Computed values

| formula | space group | theory | calculated total gap width in the non-metallic spin channel [eV] |
|---|---|---|---|
| Rb4IrF10 | I4/m | r2SCAN meta-GGA | 3.13 |